Calculations on the ilmenite-type CaSnO3(01-12)/cubic InP(110) heterojunction with r2SCAN+rVV10 with HSE06 band edges yield a valence band offset of the film with respect to the substrate of -2.34 eV and a conduction band offset of the film with respect to the substrate of 1.08 eV.
Calculations on the orthorhombic Sb2Se3(100)/half-Heusler HoAuSn(110) heterojunction with r2SCAN+rVV10 with HSE06 band edges (remark: 4f levels left out) yield a valence band offset of the film with respect to the substrate of -1.10 eV and a conduction band offset of the film with respect to the substrate of 0.202 eV.
With r2SCAN+rVV10 with HSE06 band edges, we obtain for the tetragonal AlInP2(100) [zincblende (110)]/tetragonal AlGaAs2(100) [zincblende (110)] heterojunction a valence band offset of the film with respect to the substrate of -0.434 eV and a conduction band offset of the film with respect to the substrate of 0.00291 eV.
With r2SCAN+rVV10 with HSE06 band edges, we obtain for the cubic PbS(100)/cubic AgBr(100) heterojunction, fit 2 a valence band offset of the film with respect to the substrate of 0.777 eV and a conduction band offset of the film with respect to the substrate of -0.724 eV.
Calculations on Fm-3m KCl(110) on Pn-3m Cu2O(110) with r2SCAN+rVV10 with HSE06 band edges yield a valence band offset of the film with respect to the substrate of -3.78 eV and a conduction band offset of the film with respect to the substrate of 0.865 eV.
Calculations on Fddd Sc2S3(001) on F-43m GaP(110) with r2SCAN+rVV10 with HSE06 band edges yield a valence band offset of the film with respect to the substrate of -1.19 eV and a conduction band offset of the film with respect to the substrate of -1.47 eV.
Calculations on I41/a CaZnF4(101) on Pnma YCuS2(100) with r2SCAN+rVV10 with HSE06 band edges yield a valence band offset of the film with respect to the substrate of -4.68 eV and a conduction band offset of the film with respect to the substrate of 0.491 eV.
With r2SCAN+rVV10 with HSE06 band edges, we obtain for the layered LiNbO2(0001)/tetragonal Zr3GeO8(101) heterojunction a valence band offset of the film with respect to the substrate of 3.50 eV and a conduction band offset of the film with respect to the substrate of 0.144 eV.
Calculations on P-6m2 InSe(0001) on I4/mmm Ba2ZnN2(101) with r2SCAN+rVV10 with HSE06 band edges yield a valence band offset of the film with respect to the substrate of -0.864 eV and a conduction band offset of the film with respect to the substrate of -0.946 eV.
With r2SCAN+rVV10 with HSE06 band edges, we obtain for Fd-3m CoCr2O4(100) on C2/m Ga2O3(100) a valence band offset of the film with respect to the substrate of 0.855 eV and a conduction band offset of the film with respect to the substrate of 0.540 eV.
With r2SCAN+rVV10 with HSE06 band edges, we obtain for the cubic NaF(100)/cubic Th3P4(100) heterojunction a valence band offset of the film with respect to the substrate of -5.63 eV and a conduction band offset of the film with respect to the substrate of 2.66 eV.
With r2SCAN+rVV10 with HSE06 band edges, we obtain for the orthorhombic LaYO3(100)/hexagonal MoTe2(0001) heterojunction, fit 2 a valence band offset of the film with respect to the substrate of -1.53 eV and a conduction band offset of the film with respect to the substrate of 3.62 eV.